Calculated properties

[transition-state theory on optB88-vdW//r2SCAN+rVV10] amorphous Al2O3 with 7.2×10¹⁴ OH/cm², reaction [C8H17S]* + MoO2Cl2 → Cl* + [C8H17S]MoO2Cl at a full inhibitor layer of 1-octanethiol (bound by OctSH + OH* → C8H17S* + H2O; 4.5 per nm²), less one molecule per cell,, surface cell area 1.11 nm², p = 10 Pa (remark: not checked against measurements; one patch of a glass that a learned potential made; the slab has a lower form; with estimated vibrations): activation energy from the local Arrhenius slope for gaseous product desorption at 400 °C = 1.57 eV, decadic logarithm of the rate constant for release of the gaseous product from the surface in s⁻¹ at 400 °C = 7.6
[HSE06] SiO2/Si0.5Ge0.5(001) system with the in-plane lattice parameter fixed to that of Si, Ge atom (bonded to 1 B at 2.08 Å, 2 Si at 2.43 to 2.44 Å and 1 Ge at 2.45 Å; bonded to the added B; 2.0 Å into the Si0.5Ge0.5 from the interface) at a Si dangling bond (backed by two Si and one Ge, a centre of the Pb family) with B in place of the Si (charge 0; 1.2 Å into the Si0.5Ge0.5 from the interface) in a stack (remark: one small model of the interface; the alloy is an ordered stand-in): q_IAO(Ge) in the ground state = 0.00 e
[ωB97M-V//ωB97X-D3(BJ)] the gas-phase dissociation GeCl(NH2)⁺ → Ge(NH2)⁺ + Cl (remark: not checked against measurements): dissociation energy at 0 K = 1.44 eV
[HSE06] a Ga vacancy near the interface of Al2O3 on GaN(0001), 6.1 Å into the GaN from interface 1, the Ga face, (0001), of GaN against Al2O3, at a site bonded to 4 N (remark: one site in one model; not converged with the cell's size; this method missed its lab check): Hubbard U of the defect level, U_eff, with q = -2 as the middle charge state = 0.22 eV
[harmonic transition-state theory on r2SCAN+rVV10//rev-vdW-DF2] ligand dissociation step Ir(acac)2* → Ir(acac)* + acac* over Ir(211), acac: acetylacetonate (remark: the same calculation in rev-vdW-DF2 missed its lab check on barriers; the saddle is mainly another motion than the bond's breaking): log10(kf/s⁻¹) at 200 °C = 6.7, log10(kf/s⁻¹) at 300 °C = 7.8, log10(kf/s⁻¹) at 400 °C = 8.6, base-10 logarithm of the per-site reverse rate constant in s⁻¹ at 300 °C and unit coverages = 3.7
[HSE06] oxygen interstitial (O_i) in amorphous Ga-Zn oxide with Ga:Zn = 5:1, site geometry at q = 0: peroxide, O(1)–Ga 2.00 Å, O(1)–Zn 2.32 Å, O(2)–Ga 1.89, 1.93 Å (remark: a learned potential made the glass; not checked against measurements, and a related check on crystals missed; one site in one model): transition level ε(0/2−) measured from the VBM = 1.62 eV
[a collision-limit estimate on ωB97M(2)//PBE0-D3(BJ) with Lindemann falloff] gas-phase reaction CH3CH(CH3)CHC(CH3)CH3 → CH3CHCHC(CH3)CH3 + CH3 (remark: not checked against measurements): upper bound on the rate constant as log10(k/s⁻¹), 300 °C, 100 Pa N2 = -9.0
[HSE06 ΔSCF on r2SCAN geometries] amorphous-phase InGaZnO4, O atom (neighbours Ga at 2.03 Å (which has 5 O), Zn at 2.06 Å (4 O), In at 2.09 Å (5 O), In at 2.32 Å (6 O); 2.78 Å from the defect) at an O vacancy holding one H (charge +1; as H on metal; the missing O was bonded to 1 In, 1 Ga and 2 Zn; nearest metals Ga at 1.9 Å, In at 2.3 Å, Zn at 2.6 Å, Zn at 3.1 Å and In at 3.6 Å) (remark: not checked against measurements; a learned potential made the glass; includes a lasting rearrangement of the glass; without the cell's charged background, about 0.2 eV higher per unit of positive charge): O 1s BE shift vs. mean O BE of the defect-free film = 0.09 eV
[transition-state theory on ωB97M-V//PBE0-D3(BJ)] gas-phase reaction PH2(NEt2) → PH + HNEt2 (remark: not checked against measurements; the products need a change of spin): log10 of the high-pressure-limit unimolecular rate constant k∞ in s⁻¹ at 200 °C = -10.6, log10 of the high-pressure-limit unimolecular rate constant k∞ in s⁻¹ at 300 °C = -6.4, log10 of the high-pressure-limit unimolecular rate constant k∞ in s⁻¹ at 400 °C = -3.5
[r2SCAN with spin–orbit coupling] Au3GeSr (P4/nmm), r2SCAN-optimized geometry: average carrier speed at the Fermi level = 7.36 ×10⁵ m/s
[optB88-vdW//rev-vdW-DF2] the reaction MoO2F2* → MoO2F* + F* on Mo(110) (remark: the same calculation in rev-vdW-DF2 missed its lab check; the saddle has no imaginary mode on a rigid slab; it probably has a faster way to split): activation barrier relative to the adsorbed reactant = 0.42 eV, saddle-point energy with respect to the gaseous reactant = -3.66 eV
[r2SCAN] scandium trialuminide (Pm-3m), free-standing (110) slab, 0.72 nm thick,, 5 atomic planes thick, aluminum outermost on each side: relaxed interlayer spacing d_1,2 (layers numbered from the top) = 1.318 Å, relaxed interlayer spacing d_2,3 (layers numbered from the top) = 1.513 Å, relaxed interlayer spacing d_3,4 (layers numbered from the top) = 1.513 Å